compound, system, theory, remark, dissociation energy at 0 K [eV]
gas-phase dissociation Zr(NMe2)3(O2CH)⁺ → Zr(NMe2)3⁺ + O2CH, -, ωB97M-V//ωB97X-D3(BJ), not checked against measurements, 4.07
the gas-phase dissociation Fe(CO)(NO)2⁻ → Fe(NO)2⁻ + CO, -, ωB97M-V//ωB97X-D3(BJ), not checked against measurements; spin-contaminated, 0.54
gas-phase dissociation ScH(iPr)2⁻ (rearranged) → ScH(iPr)⁻ + iPr, -, ωB97M-V//ωB97X-D3(BJ), not checked against measurements; spin-contaminated, 2.43
the gas-phase dissociation Ru(NH2)(hfac)(CO)2⁺ → Ru(hfac)(CO)2 + NH2⁺, hfac: hexafluoroacetylacetonato, ωB97M-V//ωB97X-D3(BJ), not checked against measurements, 5.30
gas-phase dissociation AsMe2(OSiMe3)⁺ → AsMe(OSiMe3) + CH3⁺, -, ωB97M-V//ωB97X-D3(BJ), not checked against measurements, 4.49
gas-phase dissociation SeMe(OSiMe3)⁻ → Se(OSiMe3)⁻ + CH3, -, ωB97M-V//ωB97X-D3(BJ), not checked against measurements, 1.26
gas-phase dissociation La(SiMe3)Cl2⁻ (rearranged) → LaCl2 + SiMe3⁻, -, ωB97M-V//ωB97X-D3(BJ), not checked against measurements, 2.68
gas-phase dissociation Hf(OMe)4(thf)⁺ → Hf(OMe)3(thf) + OCH3⁺ (rearranged), thf: tetrahydrofuran, ωB97M-V//ωB97X-D3(BJ), not checked against measurements, 4.29
gas-phase dissociation Ti(NH2)(NMe2)⁺ → Ti(NH2) + NMe2⁺ (rearranged), -, ωB97M-V//ωB97X-D3(BJ), not checked against measurements, 3.24
gas-phase dissociation AsH(NEtMe)2⁺ → As(NEtMe)2⁺ + H, -, ωB97M-V//ωB97X-D3(BJ), not checked against measurements, 1.32
gas-phase dissociation Hf(NiPr2)(OMe)3⁻ → Hf(OMe)3⁻ + NiPr2, -, ωB97M-V//ωB97X-D3(BJ), not checked against measurements; the ion is at best metastable, 2.95
the gas-phase dissociation La(NH2)(OEt)2⁻ → La(NH2)(OEt) + OEt⁻, -, ωB97M-V//ωB97X-D3(BJ), not checked against measurements, 3.45
gas-phase dissociation Co(acac)(C4H6)⁻ → Co(C4H6)⁻ + acac, "acac: acetylacetonato, ligand: butadiene", ωB97M-V//ωB97X-D3(BJ), not checked against measurements; a ground state's spin is unsure; spin-contaminated, 4.36
Cr(CO)4(OH2)⁺ → CO⁺ + Cr(CO)3(OH2) (gas phase), -, ωB97M-V//ωB97X-D3(BJ), not checked against measurements; far from the other functionals; the double hybrid and the other functionals disagree; a ground state's spin is unsure, 9.12
gas-phase dissociation LaCl3(PMe3)⁺ → LaCl3⁺ + PMe3, -, ωB97M-V//ωB97X-D3(BJ), not checked against measurements, 3.10
gas-phase dissociation SiEt(NMe2)2⁺ → SiEt(NMe2) + NMe2⁺ (rearranged), -, ωB97M-V//ωB97X-D3(BJ), not checked against measurements, 2.91
gas-phase dissociation V(NtBu)Br3⁻ → VBr3 + NtBu⁻, -, ωB97M-V//ωB97X-D3(BJ), not checked against measurements; the double hybrid and the other functionals disagree, 6.46
gas-phase dissociation SbCl3(SMe2)⁺ (in loosely held pieces) → SbCl3 + Me2S⁺, -, ωB97M-V//ωB97X-D3(BJ), not checked against measurements, 0.62
the gas-phase dissociation Hf(NMe2)3(O2CH)⁻ → Hf(NMe2)3 + O2CH⁻, -, ωB97M-V//ωB97X-D3(BJ), not checked against measurements; the ion is at best metastable, 2.41
gas-phase dissociation TiH(vinyl)3⁺ (rearranged) → Ti(vinyl)3 + H⁺, -, ωB97M-V//ωB97X-D3(BJ), "not checked against measurements; unsure, as CCSD(T) disagrees", 10.23
gas-phase dissociation VCl3(NEt2)⁻ → VCl2(NEt2)⁻ + Cl, -, ωB97M-V//ωB97X-D3(BJ), not checked against measurements, 4.38
gas-phase dissociation Te(tBu)Cl⁺ → TeCl + tBu⁺, -, ωB97M-V//ωB97X-D3(BJ), not checked against measurements, 0.68
gas-phase dissociation MnCp(CO)(NH3)⁻ (in loosely held pieces) → Mn(CO)(NH3)⁻ + Cp, -, ωB97M-V//ωB97X-D3(BJ), not checked against measurements; spin-contaminated; a ground state's spin is unsure, 3.32
gas-phase dissociation PtHMe(cod)⁻ → PtHMe⁻ + cod, "cod: 1,5-cyclooctadiene", ωB97M-V//ωB97X-D3(BJ), not checked against measurements; the ion is at best metastable; a dipole-bound anion wouldn't show in this basis, 1.54
the gas-phase dissociation Hf(MeCp)(NMe2)⁺ (rearranged) → Hf(MeCp) + NMe2⁺ (rearranged), -, ωB97M-V//ωB97X-D3(BJ), not checked against measurements, 4.16
the gas-phase dissociation NbF5(NMe3)⁻ → NbF4(NMe3)⁻ + F, -, ωB97M-V//ωB97X-D3(BJ), not checked against measurements, 6.12
the gas-phase dissociation Nb(O)Et3⁺ (rearranged) → NbEt3 + O⁺, -, ωB97M-V//ωB97X-D3(BJ), not checked against measurements, 13.60
formation of the F⁺ fragment ion from gaseous TaF4(NiPr2)⁺ by neutral loss of TaF3(NiPr2), -, ωB97M-V//ωB97X-D3(BJ), not checked against measurements; the ion is at best metastable, 15.01
the gas-phase dissociation PMe2(OiPr)⁺ → PMe2⁺ + OiPr, -, ωB97M-V//ωB97X-D3(BJ), not checked against measurements, 3.89
gas-phase dissociation As(iPr)3⁺ → As(iPr)2 + iPr⁺, -, ωB97M-V//ωB97X-D3(BJ), not checked against measurements, 2.30
gas-phase dissociation YCl2(OtBu)⁻ → YCl2 + OtBu⁻, -, ωB97M-V//ωB97X-D3(BJ), not checked against measurements, 4.42
gas-phase dissociation BMe2(OPh)⁺ → BMe2 + OPh⁺, -, ωB97M-V//ωB97X-D3(BJ), not checked against measurements, 5.39